Crystal	Symmetry	System	Method	Remark	Transverse orbital magnetoresistance Δρ/ρ at Bλ = 100 T nm (averaged over three axes) [%]	Transverse orbital magnetoresistance Δρ/ρ at Bλ = 1000 T nm (averaged over three axes) [%]	Ordinary (orbital) longitudinal magnetoresistance averaged over three axes at a field–mean-free-path product of 100 T nm [%]	Ordinary (orbital) longitudinal magnetoresistance averaged over three axes at a field–mean-free-path product of 1000 T nm [%]
rhombohedral CsGa7	No. 166	r2SCAN-relaxed structure	LAK + Boltzmann transport with a constant mean free path	not checked against measurements	2.6	90	1.3	18